Simulation summary

* rock salt ScN (Fm-3m): LDA electronic DOS in a window of about ±0.4 eV centered on the Fermi energy 0.041 states/eV per atom